Calculated properties

Mg2In4SbAs (Cc); LAK (remark: doubtful: it includes the strain energy of another functional's geometry); enthalpy of mixing ΔH_mix from the Cm end members MgIn2Sb and MgIn2As 10.53 meV atom⁻¹